Within transition-state theory on ωB97M-V//r2SCAN+rVV10, the reaction O-H* + Mo(cht)(CO)3 → O-Mo(CO)3(cht·H)* (Mo(cht)(CO)3 = tricarbonyl(cycloheptatriene)molybdenum) at a full inhibitor layer of (dimethylamino)trimethylsilane (bound by SiMe3(NMe2) + H* → SiC3H9* + C2H7N; 2.8 per nm²) on amorphous SiO₂ with 4.1 OH/nm² (lateral cell area 1.45 nm², under 10 Pa of gas) (remark: not checked against measurements; an upper limit; from a constrained structure, not a true saddle; one patch of a glass that a learned potential made; the slab has a lower form; the true top may be higher; with estimated vibrations) is found to have an Arrhenius activation energy at 250 °C, relative to the adsorbed state of 2.42 eV, a log10 of the rate constant from the adsorbed state in s⁻¹ at 250 °C of -10.7 and a log10 of the reaction probability per impingement at T = 250 °C of -23.0.

The reaction Mo(PhEt)2 → C16H19Mo* + H* (by C-H scission; Mo(PhEt)2 = bis(ethylbenzene)molybdenum) at a full inhibitor layer of 3-hexyne (bound by hexyne → C6H9* + ½ H2; 3.4 per nm²), less one molecule per cell, on clean tungsten (110) surface (lateral cell area 1.48 nm², under 10 Pa of gas) was studied in transition-state theory on rev-vdW-DF2//r2SCAN+rVV10 (remark: not checked against measurements; with estimated vibrations), where its Arrhenius activation energy at 250 °C, relative to the adsorbed state equals 0.51 eV, its log10 of the rate constant from the adsorbed state in s⁻¹ at 250 °C equals 6.7 and its log kb (base 10, backward reaction, s⁻¹) at 250 °C equals 3.9.

Within transition-state theory on optB88-vdW//r2SCAN+rVV10, the reaction RuCp2 → C10H9Ru* + H* (by C-H scission, on the surface's metal atoms; RuCp2 = bis(cyclopentadienyl)ruthenium) on clean TiN(100) surface (lateral cell area 1.16 nm², under 10 Pa of gas) (remark: r2SCAN+rVV10 missed its lab check on sticking probabilities) is found to have an Arrhenius activation energy at 250 °C, relative to the adsorbed state of 1.27 eV, a log10 of the rate constant from the adsorbed state in s⁻¹ at 250 °C of 0.2 and a log10 of the reaction probability per impingement at T = 250 °C of -9.6.

The reaction [C5H9O2]* + Ru(EtCp)2 → EtCp* + [C5H9O2]Ru(EtCp) (Ru(EtCp)2 = bis(ethylcyclopentadienyl)ruthenium) at a full inhibitor layer of pivalic acid (bound by tBuCOOH + NH2* → C5H9O2* + NH3; 3.4 per nm²) on a-Si₃N₄ with 4.3 NH₂/nm² and 4.3 NH/nm² (lateral cell area 1.16 nm², under 10 Pa of gas) was studied in transition-state theory on optB88-vdW//r2SCAN+rVV10 (remark: not checked against measurements; from a constrained structure, not a true saddle; its edge-sharing tetrahedra may be unusually reactive; one patch of a glass that a learned potential made; other bonds change too; the slab has a lower form; with estimated vibrations), where its Arrhenius activation energy at 250 °C, relative to the adsorbed state equals 9.13 eV, its log10 of the rate constant from the adsorbed state in s⁻¹ at 250 °C equals -75.0 and its log10 of the reaction probability per impingement at T = 250 °C equals -86.2.

The reaction O-H* + HfCp2Cl2 → O-Hf(C5H5)2Cl* + HCl (HfCp2Cl2 = dichlorobis(cyclopentadienyl)hafnium) at a full inhibitor layer of bis(dimethylamino)dimethylsilane (bound by SiMe2(NMe2)2 + H* → SiC4H12N* + C2H7N; 1.7 per nm²) on amorphous HfO₂ with 6.7 OH/nm² (lateral cell area 1.19 nm², under 10 Pa of gas) was studied in transition-state theory on rev-vdW-DF2//r2SCAN+rVV10 (remark: not checked against measurements; from a constrained structure, not a true saddle; one patch of a glass that a learned potential made; with estimated vibrations), where its Arrhenius activation energy at 250 °C, relative to the adsorbed state equals 1.47 eV, its log10 of the rate constant from the adsorbed state in s⁻¹ at 250 °C equals -0.7 and its log10 of the reaction probability per impingement at T = 250 °C equals -16.1.

Within transition-state theory on r2SCAN+rVV10, the reaction HfCp(NMe2)3 → C11H22HfN3* + H* (by C-H scission; HfCp(NMe2)3 = (cyclopentadienyl)tris(dimethylamido)hafnium) at a full inhibitor layer of ethanethiol (bound by EtSH → C2H5S* + ½ H2; 6.1 per nm²), less one molecule per cell, on bare Cu(111) (1.48 nm² cell, gas at 10 Pa) (remark: not checked against measurements; the inhibitors move aside, over an unknown barrier; with estimated vibrations) is found to have an Arrhenius activation energy at 250 °C, relative to the adsorbed state of 1.45 eV, a log10(A / s⁻¹) for the reaction from the adsorbed state at 250 °C of 12.7, a log10 of the rate constant from the adsorbed state in s⁻¹ at 250 °C of -1.2 and a log10 of the reaction probability per impingement at T = 250 °C of -13.9.

The reaction [C6H6N]* + Mo(PhEt)2 → [C6H6N]Mo(PhEt)* + PhEt (Mo(PhEt)2 = bis(ethylbenzene)molybdenum) at a full inhibitor layer of aniline (bound by aniline + OH* → C6H6N* + H2O; 4.5 per nm²) on amorphous Al₂O₃ with 7.2 OH/nm² (lateral cell area 1.11 nm², under 10 Pa of gas) was studied in transition-state theory on rev-vdW-DF2//r2SCAN+rVV10 (remark: not checked against measurements; crowded by its periodic images; from a constrained structure, not a true saddle; one patch of a glass that a learned potential made; the slab has a lower form; with estimated vibrations), where its Arrhenius activation energy at 250 °C, relative to the adsorbed state equals 4.28 eV and its log10 of the rate constant from the adsorbed state in s⁻¹ at 250 °C equals -29.0.

Within transition-state theory on optB88-vdW//r2SCAN+rVV10, the reaction [C2H2N3]H* + Hf(NMe2)4 → [C2H2N3]Hf(NMe2)3* + HNMe2 (Hf(NMe2)4 = tetrakis(dimethylamido)hafnium) at a full inhibitor layer of 1,2,4-triazole (bound by triazole → C2H3N3*; 3.8 per nm²), less one molecule per cell, on clean ruthenium (0001) surface (lateral cell area 1.57 nm², under 10 Pa of gas) (remark: not checked against measurements; from a constrained structure, not a true saddle; the top may be a constrained point on the way into the layer; with estimated vibrations) is found to have an Arrhenius activation energy at 250 °C, relative to the adsorbed state of 0.11 eV, a log10 of the rate constant from the adsorbed state in s⁻¹ at 250 °C of 7.9, a log kb (base 10, backward reaction, s⁻¹) at 250 °C of 7.3 and a log10 of the reaction probability per impingement at T = 250 °C of -1.2.